Simulation summary

1. a Si vacancy near the interface of nitrided SiO2 on Si(110), 8.4 Å into the Si from interface 1, at a site bonded to 4 Si: HSE06 hybrid DFT (remark: one site in one model; one charge is only metastable; this method missed its lab check) optical (vertical) transition level ε$_{opt}$(+2→+1) above the valence band edge of Si 0.07 eV, lattice relaxation energy following the vertical +2 → +1 transition 0.15 eV, optical (vertical) transition level ε$_{opt}$(+1→+2) above the valence band edge of Si -0.30 eV, lattice relaxation energy following the vertical +1 → +2 transition 0.23 eV, mass-weighted displacement ΔQ between charge states +2 and +1 4.7 amu^½ Å
2. silicon vacancy (V_Si) in the vicinity of the Si(001)-Si$_{2}$N$_{2}$O interface, 5.2 Å from interface 1 into the Si, bonded to 4 Si atoms: HSE06 hybrid DFT (remark: one site in one model; a nearby site is lower; a lower state of another sort isn't counted; this method missed its lab check) optical (vertical) transition level ε$_{opt}$(0→-1) above the valence band edge of Si 1.24 eV, lattice relaxation energy following the vertical 0 → -1 transition 0.27 eV, optical (vertical) transition level ε$_{opt}$(-1→0) above the valence band edge of Si 0.70 eV, lattice relaxation energy following the vertical -1 → 0 transition 0.27 eV, mass-weighted displacement ΔQ between charge states 0 and -1 3.2 amu^½ Å